First-principles data

- tetragonal BrITl (space group I4/mmm, no. 139), carriers: electrons: HSE06 with spin-orbit coupling where it matters, over all directions conduction-band effective mass 0.67 m_e
- monoclinic silver zinc gallium selenide AgZn2GaSe4 (space group Cm, no. 8): HSE06 with spin-orbit coupling where it matters, over all directions conduction-band effective mass 0.14 m_e
- Cs2NaAsBr6 (space group Fm-3m): r2SCAN+rVV10, without spin-orbit coupling, over all directions conduction-band effective mass 0.44 m_e
- Ba2SmInSe5 (space group Cmc21): HSE06 with spin-orbit coupling where it matters, over all directions (remark: without spin-orbit coupling) conduction-band effective mass 0.26 m_e
- KCdGeAs2 (space group P-1): r2SCAN+rVV10, without spin-orbit coupling, over all directions conduction-band effective mass 0.44 m_e